Simulation summary

conversion of the ring species cyclo[C(CH2CH3)(SiH3)CHCHCHCH]* to cyclo[C(CH2CH3)(SiH2)CHCHCHCH]* with release of H* onto Ni/Si-terminated NiSi(111) was studied in harmonic transition-state theory on rev-vdW-DF2 (remark: this method missed its lab check on barriers; no saddle, as the path falls straight to the products), where its log10 of the forward rate constant in s⁻¹ at 200 °C equals 11.1, its log10 of the forward rate constant in s⁻¹ at 300 °C equals 11.4, its log10 of the forward rate constant in s⁻¹ at 400 °C equals 11.6, its 300 °C reverse rate constant per site at unit coverages, log10(k/s⁻¹) equals 4.0 and its log10 γ at 300 °C, γ = reaction probability per gas-surface collision equals 0.0.